Simulation summary

LDA predicts that a (010)-oriented Al$_2$GaInSb$_4$ surface (space group Cm) (11.0 Å film) has an ionisation energy of 4.87 eV.